According to r2SCAN+rVV10, P6/mmm LaGa2(10-11) on a P63/mmc Mg(10-10) substrate, fit 3 has a work of separation of 1.44 J/m², a shortest distance across of 2.62 Å and a contact potential of 0.0330 eV.

According to r2SCAN+rVV10, Cmcm LaRh(010) on Cmcm TaB(010) has a work of separation of 3.12 J/m², a shortest distance across of 2.26 Å and a contact potential of -1.54 eV.

At the r2SCAN+rVV10 level, Pm-3m VTc(100) on a Pmmn Ag3Sn(100) substrate shows a work of separation of 2.94 J/m², a shortest distance across of 2.69 Å and a contact potential of -0.625 eV.

At the r2SCAN+rVV10 level, I4/mmm In(101) on a P4/mbm Ta3B2(110) substrate, fit 2 shows a work of separation of 3.08 J/m², a shortest distance across of 2.91 Å and a contact potential of -0.928 eV.

According to r2SCAN+rVV10, Fm-3m CaTe(100) on a Fm-3m Ar(111) substrate has a work of separation of 0.122 J/m², a shortest distance across of 4.18 Å and an interface dipole of 0.0744 eV.

At the r2SCAN+rVV10 level, Fm-3m HfN(100) on a Fm-3m SrSe(100) substrate, fit 2 (remark: this method failed a lab check: work of separation) shows a work of separation of 0.669 J/m².

At the r2SCAN+rVV10 level, I4/mcm Fe2B(101) on Fm-3m Cu(100), fit 2 shows a work of separation of 3.52 J/m², a shortest distance across of 2.10 Å and a contact potential of -0.411 eV.

At the r2SCAN+rVV10 level, I4/mmm Gd2BiO2(001) on a F-43m ZnSe(110) substrate (remark: this method failed a lab check: work of separation) shows a work of separation of 1.67 J/m².

At the r2SCAN+rVV10 level, P-3m1 Sc2C(0001) on a Pm-3n Mo3Si(111) substrate shows a work of separation of 3.28 J/m², a shortest distance across of 2.74 Å and a contact potential of -0.422 eV.

At the r2SCAN+rVV10 level, two-layer CuTeBr shows a work of separation of 0.330 J/m², a shear stiffness of 20.8 GPa/nm and a gap between the layers' outermost nuclei of 2.59 Å.

At the r2SCAN+rVV10 level, R32 Ni3S2(21-31) on R-3m SrZrN2(10-14) (remark: this method failed a lab check: work of separation) shows a work of separation of 0.785 J/m².

According to r2SCAN+rVV10, P63/mmc Re(10-11) on a Fm-3m Cu(110) substrate, fit 3 has a work of separation of 3.95 J/m², a shortest distance across of 2.40 Å and a contact potential of 0.602 eV.